First-principles data

r2SCAN on HSE06 geometries gives a Pt dopant on a Si site (Pt<sub>Si</sub>) in 3C-silicon carbide (space group #216) (3C polytype, charge +1, spin 1/2, about C1 symmetry, nucleus: C with 3 Si at 1.86 to 1.89 Å and 1 Pt at 2.03 Å, 2.03 Å from the atom with the most spin) (remark: in a test radical the isotropic part was over 25% off the all-electron value) an A<sub>iso</sub>(¹³C) of 41.4 MHz and a b(¹³C) (where A∥ = a + 2b) of 22.4 MHz.
HSE06 predicts that W on C's site in C (space group Fd-3m) (charge +1, spin 1/2, about D2d symmetry, nucleus: C with 3 C at 1.50 to 1.52 Å and 1 W at 1.86 Å, 1.86 Å from the atom with the most spin, mean of 4 alike) has an A<sub>iso</sub>(¹³C) of -14.7 MHz, a b(¹³C) (where A∥ = a + 2b) of -0.68 MHz, a Voronoi spin population of the atom of 0.019 electrons, a s-projected spin magnetization within the atom's PAW sphere of -0.002 electrons and a N<sub>p</sub>↑ − N<sub>p</sub>↓ in the atom's PAW sphere of -0.013 electrons.